Calculated properties

C₁₀H₁₄N₄NiO₁₀ (space group P-1), at 2 GPa by vdW-DF-cx => calculated band gap 1.64 eV
Mo₂RhAl (space group P4/mmm) by r2SCAN+rVV10 => calculated band gap 0.00 eV
Ga₆As₃Sb₂Bi (space group C2/m) by DFT (PBEsol) => calculated band gap 0.00 eV
NbSnS2Se2 (space group P-3m1), +0.5% biaxial strain in the (0001) plane by PBEsol+DMFT => calculated band gap 0.00 eV
Mg3RuPd2InPb2 (space group Amm2) by HISS => calculated band gap 0.00 eV
Pb4Cu4TeSSe4 (space group P-1), +2.4% biaxial strain in the (100) plane by HSE06 hybrid DFT => calculated band gap 0.59 eV
hafnium germanate (HfGeO₄) (space group Cm) by DD-r2SCANH => calculated band gap 5.83 eV
Xe (space group Im-3m), +2.4% shear strain between [001] and [110] by rVV10 => calculated band gap 5.68 eV [measured: unstrained Xe (solid): band gap 9.28 eV (Wannier exciton series limit, exciton absorption spectra)]
MnAl₂GeO₆ (space group R3), lattice parameters set to MnAl₂SnO₆ values by DFT (PBEsol) => calculated band gap 1.04 eV
BiAs₅Se₆Te₃ (space group P3m1) by TASK => calculated band gap 0.61 eV
ferrous pyrophosphate (Fe₂P₂O₇) (space group C2/m), +0.5% axial strain in the [010] direction by DFT-LDA (remark: doubtful: the gap is so narrow that the bands may be crossed or inverted) => calculated band gap 0.02 eV
V₅Ir (space group Cmmm), (100)-plane biaxial strain: +1.5% by DFT (PBEsol) => calculated band gap 0.00 eV